Calculated properties

With r²SCAN, we obtain for interstitial B in zinc-blende ZnS [F-43m] (remark: the spin is unsure; a lower state may be missing) a number of unpaired electrons in the +3 charge state of 0.0, a number of unpaired electrons in the +1 charge state of 0.0, a number of unpaired electrons in the 0 charge state of 1, a number of unpaired electrons in the -1 charge state of 0.0 and a local magnetic moment on the B atom in charge state 0, within its PAW sphere of 0.19 Bohr magnetons.
Calculations on the boron interstitial (B_i) in GaP (gallium phosphide) with G0W0 from r2SCAN + r2SCAN relaxation energies (remark: a lower state may be missing; a charge may not be stable; not converged with the cell's size; not checked against measurements) yield an ε(0/+) − E_v of 1.67 eV and an acceptor ionization energy (−/0) of 1.56 eV.
Calculations on one Cl atom on free-standing graphene with one O_4V_2 centre (a divacancy whose 4 rim atoms are O) with transition-state theory on rev-vdW-DF2 on r2SCAN+rVV10 geometries (remark: not checked against measurements; bonds of the sheet break open; the atom probably desorbs more easily than it passes; rough, by a factor of ten or more; no tunnelling) yield a lg(k_cross/s⁻¹) for the barrier through the sheet (from the landing site, 25 °C) of -30.5 and a lg(k_cross/s⁻¹) for the barrier through the sheet (from the landing site, 400 °C) of -6.9.
Calculations on a surface Ni atom (bonded to 6 Al and 4 Ni, and to C of the adsorbate; level with the adsorbate-free surface's top heavy atom) beside adsorbed MgCp2 (with a ligand detached from its metal) on bare NiAl(110) (coverage 1.08 per nm²) with r2SCAN on r2SCAN+rVV10 geometries (remark: partly dissociated, with a bond stretched by over 18%) yield a ground-state Bader charge of Ni of -1.27 e and a final-state partial charge on Ni from Bader analysis, including the charge of the core hole of -0.52 e.
With RPBE, we obtain for a single Ag adatom on Ir(111) under 3% of biaxial compression (remark: not checked against measurements) a hopping diffusion barrier E_hop along the lowest-barrier direction of 0.073 eV.
With HSE06, we obtain for a hydrogen–aluminum defect pair (H_i–Al_La) in A-La2O3 (charge 0, spin 1/2, about C1 symmetry, nucleus: La with 7 O at 2.33 to 2.92 Å, 3.74 Å from the atom with the most spin) (remark: this charge is never the stable one; the cell is far too small for this state; the isotropic part lacks core polarization) a lanthanum-139 principal hyperfine constant closest to zero of 46.0 MHz, a principal ¹³⁹La hyperfine coupling of second-largest magnitude of 51.0 MHz and a largest-magnitude principal value of the HFC tensor A(¹³⁹La) of 64.1 MHz.
With r2SCAN+rVV10 on rescaled rev-vdW-DF2 geometries, we obtain for diffusion of subsurface C toward the Si-terminated Mo3Si(110) surface (1.5 C atoms/nm², from the lowest-energy site at a depth of 2.15–4.3 Å to the lowest-energy site within 2.15 Å below the surface) (remark: not checked against measurements; not the effective barrier, as the route passes a lower minimum that would trap the atom) an energy of the saddle point relative to the starting site, without zero-point energy of 0.36 eV.
Calculations on the fragmentation of surface-bound Rh(CH2CHCH2)(CO)2 into surface-bound Rh(CO)2 and CH2CHCH2 on the (211) face of rhodium initially covered by 1.9 CH2CHCH2/nm² (surface cell area 1.07 nm²) with rev-vdW-DF2 (remark: this method missed its lab check on clean surfaces' barriers; the layer rearranges into a higher form than its reference, and a lower one may exist; the clean surface was searched harder than the layer; the clean surface's value is doubtful) yield a ΔΔE_TS (covered − clean, each vs. gas phase) of 0.78 eV.
Calculations on F on O's site next to a vacancy of O in ZrSiO4 [I41/amd] (charge -2, spin 1/2, about Cs symmetry, nucleus: Zr with 7 O at 2.23 to 2.79 Å and 1 Si at 2.52 Å, with the most spin) with HSE06 (remark: hardly checked against measurements for such a metal; much of the isotropic part may be the PAW potential's error; the isotropic part is numerically unsure by about 3 MHz; the orbital term is left out, and may be large; the isotropic part lacks core polarization) yield a ⁹¹Zr isotropic hyperfine coupling constant of 81.0 MHz.
With optB88-vdW on rev-vdW-DF2 geometries, we obtain for an ordered monolayer of the amine C4H11N (R-NH2 → RNH2*, R = butyl) on bare CoSi2(111), ending in a Si-Co-Si trilayer (areal density 3.28 nm⁻², 2-molecule supercell) (remark: not checked against measurements; noisy by about 0.05 eV) a substrate work function before coating of 5.31 eV.
Calculations on the gas-phase dissociative ionization e⁻ + SnMe3(NCO) → SnMe2(NCO)⁺ + CH3 + 2 e⁻ with CCSD(T)//ωB97X-D3(BJ) (remark: not checked against measurements) yield a reaction threshold energy from thermochemistry at 0 K of 9.99 eV.
Calculations on the aqueous cleavage of the Si-N bond of Si(CH3)(NH2)2-NHSiH3 (a cluster model of SiCN) by HO2⁻ (keeping its O-O bond) (3 further explicit waters, etchant at 1 mol/L, associative path) with ωB97M-V/SMD//B3LYP-D4 (remark: this method missed its lab check; ωB97M-V's Si-N barriers are far below those from measured etch rates) yield a gas-phase electronic component of the free-energy barrier at 25 °C of -27.7 kJ mol⁻¹, a ΔΔG‡_solv (continuum model, 25 °C) of 30.7 kJ mol⁻¹, a zero-point vibrational energy (ZPVE) contribution to the Gibbs energy of activation at 25 °C of 5.9 kJ mol⁻¹, a thermal enthalpy contribution to the Gibbs free energy of activation at 25 °C of -4.2 kJ mol⁻¹ and an entropic contribution (−TΔS‡) to the Gibbs free energy of activation at 25 °C of 62.0 kJ mol⁻¹.
Calculations on an O atom (neighbours Ga at 1.86 Å (which has 5 O), Ga at 1.87 Å (5 O), Ga at 1.94 Å (5 O); 2.64 Å from the defect) at an O vacancy (charge 0; the missing O was bonded to 1 In, 1 Ga and 1 Zn; nearest metals In at 2.3 Å, Zn at 2.3 Å, Ga at 2.6 Å, Ga at 2.6 Å and Zn at 3.2 Å) in amorphous indium gallium zinc oxide with an atomic ratio of In:Ga:Zn = 1:4:1 (1 eV broadening applied, energy calibrant: measured ZnO peak) with LAK with a full core hole on r2SCAN geometries (remark: such values missed their lab check; a learned potential made the glass; it may ionize in a larger cell; includes a lasting rearrangement of the glass) yield a leading-edge position of the O K-edge XAS at σ_abs = 0.25 Mb of 532.27 eV, a center of mass of the O K-edge XAS spectrum between 528 and 548 eV of 539.66 eV, an energy of the 1st of 3 peaks in the oxygen K-edge X-ray absorption spectrum of 534.0 eV, an O K-edge absorption peak energy (2nd of 3 peaks) of 536.9 eV and an energy position of peak 3 of 3 in the O K-edge absorption spectrum of 542.2 eV.
With PBEsol ΔSCF on r2SCAN+rVV10 geometries, we obtain for a C atom (in C5H5; bonded to H and 2 C, and to Si of the surface; one of 2 alike) of the adsorbed product of the step MgCp2 → Mg(C5H5)* + C5H5* on bare Si(100) in the p(2×2) buckled-dimer reconstruction (0.85 nm⁻² coverage) (remark: its lab check passed, but had no case like this; the product may have lower forms; less sure, as electrons probably drifted into a level that the hole pulls down) a C 1s BE (vs. E_vac of the adsorbate-free surface, one-point calibration to experiment) of 289.95 eV.
Calculations on a Ge dangling bond (backed by three O) near the interface of GeO2 on Ge(111) (5.9 Å into the amorphous GeO2 from interface 2) with r²SCAN (remark: one site in one model; its depth differs with its charge; the same calculation in HSE06 missed its lab check) yield a thermodynamic charge-state transition energy (+1/0) from the top of the germanium valence band of 0.13 eV.
Calculations on the reaction Si-H + HCl → Si-Cl + H2 of one molecule with one Si-H bond in hydrogenated amorphous silicon (a-Si:H) containing 10% hydrogen (H12Si108 supercell) (at one representative 1.5 Å bond, attacked Si with bond lengths Si–H 1.50 Å and Si–Si 2.33, 2.35 and 2.48 Å, leaving H bonded to 1 Si) with PBE0-D3(BJ) on r2SCAN+rVV10 geometries (remark: the same calculation in r2SCAN+rVV10 missed its lab check on reaction energies; a learned potential made the glass; some cells of the glass have a lower form) yield an E(reacted glass) + E(gas-phase by-product) − E(pristine glass) − E(gas-phase reactant) of -0.51 eV.